First-principles data

| compound | symmetry | case | experiment | functional | remark | result |
|---|---|---|---|---|---|---|
| trigonal Al1 Au1 S1 Se1 | P3m1, #156 | - | - | PBE+D3(BJ) | - | calculated band-gap energy 0.0 eV |
| B2 RuAl | Pm-3m | -1.2% biaxial strain in the (001) plane | - | revTPSS | - | lowest optical-branch frequency at the BZ center (negative for an imaginary mode) 333.4 cm⁻¹ |
| rhombohedral C1 N1 Ti1 V1 | R3m, #160 | +2% [1-100] uniaxial strain | - | PET-OMat-S (machine-learned potential) | - | energy difference ΔE with respect to the unstrained lattice 4.191 meV per atom; stress along the uniaxial loading direction (positive for tension) 7.194 GPa |
| trigonal Al2 N1 P1 | P3m1, #156 | ε_biax = +2% in the (0001) plane, all other strains zero | - | GGA-PBEsol | - | lowest optical-branch frequency at the BZ center (negative for an imaginary mode) 145.4 cm⁻¹ |
| In3Ga3P2As4 | Pm | - | - | GGA-PBEsol | - | cell volume per atom 24 Å³/atom |
| hexagonal Ga1 In1 S6 Y2 | P-6m2, #187 | under 6 GPa | - | GGA-PBEsol | - | calculated band-gap energy 0.4 eV |
| orthorhombic Ge2 O8 Si1 Sn1 | Cmmm, #65 | - | - | GGA-PBEsol | - | maximum first-shell bond length around silicon 1.885 Å |
| AlTaO4 | Cm | Cm order with 50% unlike pairs | - | HSE03 | - | calculated band-gap energy 4.9 eV |
| LaAlP2 | P3m1 | - | - | GGA-PBE | - | mh* (harmonic average over directions) 0.496 m₀ |
| 2H-InAs | - | - | - | PET-OMat-S+D3(BJ) (machine-learned potential) | - | lowest optical-branch frequency at the BZ center (negative for an imaginary mode) 36.36 cm⁻¹ |
| monoclinic B1 Na1 S2 | P21/c, #14 | ε_biax = +2.25% in the (001) plane, all other strains zero | - | PBE+D3 | - | calculated direct band gap 2.147 eV |
| cubic Pb1 Si1 | Fm-3m, #225 | - | - | PET-OMAD-S (machine-learned potential) | - | ΔEf 0.5 eV/atom |
| 2H-SiC | P63mc, #186 | - | SiC (α, P63mc): electron mass = 0.6 m_e (averaged effective mass) | GGA-PBEsol | - | me* 0.35 m₀ |
| monoclinic Nb1 Se4 V1 | P21/c, #14 | - | - | GGA-PBEsol | - | magnetization M 0.3 μ_B/atom |
| trigonal Pb3 S2 Se1 | P-3m1, #164 | - | - | GGA-PBE | without LO-TO splitting | highest optical phonon frequency at Γ 223 cm⁻¹ |
| orthorhombic Al1 B4 Zr1 | Pmmm, #47 | - | - | DFT-LDA | without LO-TO splitting | highest optical phonon frequency at Γ 959 cm⁻¹ |